When tetragonal Al2LaMg (space group P4/mmm, tetragonal) is calculated with SCAN, the volume is 23 Å³ per atom. When cubic GaLaAgCa (space group F-43m, cubic) is calculated with PBEsol, the calculated bandgap energy is 0.0 eV.